a-Al2O3 (7.2 OH/nm²), reaction O-[C8H11O2Si]* + MoCl5 → O-MoCl4* + [C8H11O2Si]Cl at a full inhibitor layer of trimethoxy(phenyl)silane (bound by SiPh(OMe)3 + H* → SiC8H11O2* + CH4O; 1.8 per nm²), less one molecule per cell,, 1.11 nm² surface unit cell, gas-phase pressure of 10 Pa by transition-state theory on rev-vdW-DF2//r²SCAN+rVV10 (remark: not checked against measurements; an unconfirmed saddle; one patch of a glass that a learned potential made; the slab has a lower form; with estimated vibrations) -> log10 of the rate constant of the reaction from the adsorbed state in s⁻¹ (400 °C) 3.7
bare Cu(111), reaction [C4H9S]* + Ru(tmm)(CO)3 → [C4H9S]Ru(tmm)(CO)2* + CO (Ru(tmm)(CO)3 = tricarbonyl(trimethylenemethane)ruthenium) at a full inhibitor layer of butanethiol (bound by BuSH → C4H9S* + ½ H2; 6.1 per nm²), less one molecule per cell,, 1.48 nm² cell, gas at 10 Pa by transition-state theory on optB88-vdW//r²SCAN+rVV10 (remark: not checked against measurements; a higher saddle may lie on the way; from a constrained structure, not a true saddle; with estimated vibrations) -> log10 of the rate constant of the reaction from the adsorbed state in s⁻¹ (250 °C) -15.3, log10 of the reaction probability per collision (250 °C) -26.6
bare Mo(110), reaction Mo(PhEt)2 → C16H19Mo* + H* (by C-H scission; Mo(PhEt)2 = bis(ethylbenzene)molybdenum) at a full inhibitor layer of butylphosphonic acid (bound by BuPO3H2 → PC4H10O3* + ½ H2; 5.9 per nm²), less one molecule per cell,, 1.54 nm² cell, gas at 10 Pa by transition-state theory on r²SCAN+rVV10 (remark: not checked against measurements; a structure isn't fully relaxed; from a constrained structure, not a true saddle; the reference layer relaxed to a lower form; with estimated vibrations) -> log10 of the rate constant of the reaction from the adsorbed state in s⁻¹ (250 °C) -32.3
bare Ru(0001), reaction Ru(tmm)(CO)3 → C7H5O3Ru* + H* (by C-H scission; Ru(tmm)(CO)3 = tricarbonyl(trimethylenemethane)ruthenium) at a full inhibitor layer of butyl(dimethylamino)dimethylsilane (bound by SiMe2(nBu)(NMe2) → SiC8H20N* + ½ H2; 1.9 per nm²), 1.57 nm² cell, gas at 10 Pa by transition-state theory on rev-vdW-DF2//r²SCAN+rVV10 (remark: not checked against measurements; a higher saddle may lie on the way; from a constrained structure, not a true saddle; the inhibitors move aside, over an unknown barrier; the rate leaves out the wait in a deeper state, so may be far too fast; the top may be a constrained point on the way into the layer; with estimated vibrations) -> log10 of the rate constant of the reaction from the adsorbed state in s⁻¹ (250 °C) 8.9
a-HfO2 (6.7 OH/nm²), reaction HfCl4 → HfCl3* + Cl* at a full inhibitor layer of 1,2,4-triazole (bound by triazole + OH* → C2H2N3* + H2O; 4.2 per nm²), 1.19 nm² surface unit cell, gas-phase pressure of 10 Pa by transition-state theory on rev-vdW-DF2//r²SCAN+rVV10 (remark: not checked against measurements; one patch of a glass that a learned potential made; with estimated vibrations) -> log10 of the rate constant of the reaction from the adsorbed state in s⁻¹ (250 °C) -10.4
Si0.5Ge0.5(100)-(2×1), with one H on each dimer atom, reaction Si-H* + HfCp(NMe2)3 → Si-Hf(C5H5)(NMe2)2* + HNMe2 (HfCp(NMe2)3 = (cyclopentadienyl)tris(dimethylamido)hafnium), 1.22 nm² cell, gas at 10 Pa by transition-state theory on optB88-vdW//r²SCAN+rVV10 (remark: r2SCAN+rVV10 missed its lab check on sticking probabilities; one random arrangement of the alloy; with estimated vibrations) -> log10 of the rate constant of the reaction from the adsorbed state in s⁻¹ (250 °C) 6.8
amorphous WO3 with 4.1 OH per nm² (a model of tungsten's native oxide), carrying the product of O-H* + RuCp2 → O-Ru(C5H5)* + CpH, reaction Ru(C5H5)* + H2 → RuH(C5H5)* + H* (with that H on an atom that held the fragment), 1.46 nm² cell, gas at 10 Pa by transition-state theory on HSE06-D3(BJ)//r²SCAN+rVV10 (remark: not checked against measurements; one patch of a glass that a learned potential made; the path was followed in a higher electronic state; the precursor's own reaction is doubtful) -> log10 of the rate constant of the reaction from the adsorbed state in s⁻¹ (250 °C) -0.2
α-cristobalite SiO2(101) with 4.9 single silanols per nm², reaction O-H* + Hf(MeCp)2Me(OMe) → O-Hf(MeCp)2(OMe)* + CH4 (Hf(MeCp)2Me(OMe) = methoxo(methyl)bis(methylcyclopentadienyl)hafnium), 1.63 nm² cell, gas at 10 Pa by transition-state theory on HSE06-D3(BJ)//r²SCAN+rVV10 (remark: r2SCAN+rVV10 missed its lab check on sticking probabilities; an upper limit; with estimated vibrations) -> log10 of the rate constant of the reaction from the adsorbed state in s⁻¹ (250 °C) 2.2
wurtzite CoO(0001) with 5.7 bridging OH per nm² (a model of cobalt's native oxide), reaction MoO2Cl2 → MoO2Cl* + Cl* at a full inhibitor layer of 3-hexyne (bound by hexyne + H* → C6H11*; 2.8 per nm²), less one molecule per cell,, 1.40 nm² cell, gas at 10 Pa by transition-state theory on rev-vdW-DF2//r²SCAN+rVV10 (remark: not checked against measurements; a lower path may exist; a surface atom is drawn up, over an unknown barrier; from a constrained structure, not a true saddle; the rate leaves out the wait in a deeper state, so may be far too fast; the reference layer relaxed to a lower form; the top may be a constrained point on the way into the layer; this method nearly closes the oxide's gap; with estimated vibrations) -> log10 of the rate constant of the reaction from the adsorbed state in s⁻¹ (400 °C) -0.6
clean Co(0001) surface, reaction HfCp2Me2 → C12H15Hf* + H* (by C-H scission; HfCp2Me2 = bis(cyclopentadienyl)dimethylhafnium), 0.84 nm² surface unit cell, gas-phase pressure of 10 Pa by transition-state theory on rev-vdW-DF2//r²SCAN+rVV10 (remark: this method missed its lab check on sticking probabilities; crowded by its periodic images) -> log10 of the rate constant of the reaction from the adsorbed state in s⁻¹ (250 °C) 12.8, log10 of the reaction probability per collision (250 °C) 0.0
clean W(110) surface, reaction Hf(MeCp)2Me2 → Hf(MeCp)Me2* + MeCp* (Hf(MeCp)2Me2 = dimethylbis(methylcyclopentadienyl)hafnium) at a full inhibitor layer of butanethiol (bound by BuSH → C4H9S* + ½ H2; 6.1 per nm²), less one molecule per cell,, 1.48 nm² surface unit cell, gas-phase pressure of 10 Pa by transition-state theory on optB88-vdW//r²SCAN+rVV10 (remark: not checked against measurements; from a constrained structure, not a true saddle; the inhibitors move aside, over an unknown barrier; the reference layer relaxed to a lower form; with estimated vibrations) -> log10 of the rate constant of the reaction from the adsorbed state in s⁻¹ (250 °C) -51.7
Si(100)(2×1) saturated with one NH2/H pair per dimer (all NH2 on one side of the row), reaction [C4H9S]* + Hf(NMe2)4 → NMe2* + [C4H9S]Hf(NMe2)3 (Hf(NMe2)4 = tetrakis(dimethylamido)hafnium) at a full inhibitor layer of butanethiol (bound by BuSH + NH2* → C4H9S* + NH3; 3.4 per nm²), less one molecule per cell,, 1.18 nm² surface unit cell, gas-phase pressure of 10 Pa by transition-state theory on HSE06-D3(BJ)//r²SCAN+rVV10 (remark: not checked against measurements; from a constrained structure, not a true saddle; with estimated vibrations) -> log10 of the rate constant of the reaction from the adsorbed state in s⁻¹ (250 °C) -0.6
disordered RuO2 on Ru(0001) with an OH density of 3.8 nm⁻² (ruthenium native-oxide model), reaction [C4H9S]* + HfCl4 → Cl* + [C4H9S]HfCl3 at a full inhibitor layer of butanethiol (bound by BuSH + OH* → C4H9S* + H2O; 3.8 per nm²), less one molecule per cell,, 1.57 nm² surface unit cell, gas-phase pressure of 10 Pa by transition-state theory on rev-vdW-DF2//r²SCAN+rVV10 (remark: not checked against measurements; from a constrained structure, not a true saddle; its electronic state is in doubt; one patch of a glass that a learned potential made; the reference layer relaxed to a lower form; with estimated vibrations) -> log10 of the rate constant of the reaction from the adsorbed state in s⁻¹ (250 °C) 6.9
a-Si3N4 (F: 4.3 nm⁻², NH: 4.3 nm⁻²), reaction N-H* + Ru(dmbd)(CO)3 → N-Ru(CO)3(dmbd·H)* (Ru(dmbd)(CO)3 = tricarbonyl(2,3-dimethylbutadiene)ruthenium), 1.16 nm² surface unit cell, gas-phase pressure of 10 Pa by transition-state theory on rev-vdW-DF2//r²SCAN+rVV10 (remark: this method missed its lab check on sticking probabilities; its edge-sharing tetrahedra may be unusually reactive; one patch of a glass that a learned potential made; the slab has a lower form; with estimated vibrations) -> log10 of the rate constant of the reaction from the adsorbed state in s⁻¹ (250 °C) -5.3
clean TiN(100) surface, reaction [CH3O]* + Mo(cht)(CO)3 → [CH3O]Mo(cht)(CO)2* + CO (Mo(cht)(CO)3 = tricarbonyl(cycloheptatriene)molybdenum) at a full inhibitor layer of trimethoxy(propyl)silane (bound by Si(nPr)(OMe)3 → SiC5H13O2* + CH3O*; 1.7 per nm²), 1.78 nm² surface unit cell, gas-phase pressure of 10 Pa by transition-state theory on optB88-vdW//r²SCAN+rVV10 (remark: not checked against measurements; a spectator ligand has slipped on or left its metal; an unconfirmed saddle; with estimated vibrations) -> log10 of the rate constant of the reaction from the adsorbed state in s⁻¹ (250 °C) -5.3
hydroxylated (0001) surface of hexagonal La2O3 with 10.0 OH groups per nm², reaction HfCl4 → HfCl3* + Cl* at a full inhibitor layer of butanethiol (bound by BuSH + OH* → C4H9S* + H2O; 5.8 per nm²), less one molecule per cell,, 1.20 nm² surface unit cell, gas-phase pressure of 10 Pa by transition-state theory on ωB97M-V//r²SCAN+rVV10 (remark: not checked against measurements; from a constrained structure, not a true saddle; other bonds change too; the inhibitors move aside, over an unknown barrier; the slab has a lower form; the surface has many forms, and lower ones may exist; the top may be a constrained point on the way into the layer; with estimated vibrations) -> log10 of the rate constant of the reaction from the adsorbed state in s⁻¹ (250 °C) 7.8
pristine cubic TaN(100), distorted, reaction Mo(C6H6)2 → C12H11Mo* + H* (by C-H scission, on the surface's metal atoms), 1.54 nm² surface unit cell, gas-phase pressure of 10 Pa by transition-state theory on optB88-vdW//r²SCAN+rVV10 (remark: r2SCAN+rVV10 missed its lab check on sticking probabilities; a lower, reacted state exists; a structure isn't fully relaxed; its electronic state is in doubt; the ideal slab's distortion is peculiar to this cell; the saddle may be that of another motion; with estimated vibrations) -> log10 of the rate constant of the reaction from the adsorbed state in s⁻¹ (250 °C) -3.6